Calculated properties

1. SiO2 on Si0.75Ge0.25(001) strained to Si, Si dangling bond (backed by two Si and one Ge, a model of the Pb1 centre) near the interface, 1.0 Å into the Si0.75Ge0.25 from interface 1, total charge -1, reaction: Si-H → bare Si + H in a nearby bond: HSE06 (remark: one path at one site in one model; the products have a lower arrangement; this method missed its lab check) energy of the final state relative to the neutral passivated site alone and an electron at the conduction edge of Si0.75Ge0.25 2.55 eV